Q: What does r2SCAN+D3(BJ) give for SbGaSe2Te (space group P3m1, #156)?
A: The unit-cell edge length a is 3.960 angstrom, the cell length c is 28.80 angstrom, the density is 6.077 g/cm3 and the avg. NN distance rNN is 2.765 angstrom.

Task: estimate the SevenNet-0 (machine-learned potential) result for WSn2 (space group P6422, #181).
Answer: formation enthalpy 0.65 eV atom⁻¹